Simulation summary

| formula | case | theory | remark | result |
|---|---|---|---|---|
| diamond(100)-(2×1), with one H on each dimer atom | etch step (*C)2(*CH)CH + HF(g) → (*C)2CHF + *CH2 (HF breaking the C-C dimer bond), 1.01 nm² cell | transition-state theory on HSE06-D3(BJ)//r2SCAN+rVV10 | r2SCAN+rVV10 missed its lab check on barriers | log base 10 of the number of barrier crossings per second per open site from the gas at 25 °C and 1 Torr -44.6; log base 10 of the number of barrier crossings per second per open site from the gas at 250 °C and 1 Torr -23.9; log base 10 of the number of barrier crossings per second per open site from the gas at 600 °C and 1 Torr -12.8; log₁₀[k(25 °C)/s⁻¹] for reaction from the adsorbed complex -38.1 |
| amorphous InGaZnO4 with 6.9 OH per nm² | reaction O-ZnMe* + H2O → O-Zn(OH)* + CH4 (co-reactant's ligand exchange; following O-H* + ZnMe2 → O-ZnMe* + CH4; the grafted Zn is bonded to two O of the surface), 1.16 nm² cell | transition-state theory on RPBE//r2SCAN+rVV10 | r2SCAN+rVV10 missed its lab check on barriers; a lower path may exist; one patch of a glass that a learned potential made; the barrier may be largely the molecule's release from another site | decadic logarithm of the rate of passage over the barrier (s⁻¹ per empty site) starting from gas at 1 Torr and 100 °C -17.7; decadic logarithm of the rate of passage over the barrier (s⁻¹ per empty site) starting from gas at 1 Torr and 200 °C -13.7; decadic logarithm of the rate of passage over the barrier (s⁻¹ per empty site) starting from gas at 1 Torr and 300 °C -11.1; decadic logarithm of the rate of passage over the barrier (s⁻¹ per empty site) starting from gas at 1 Torr and 400 °C -9.3 |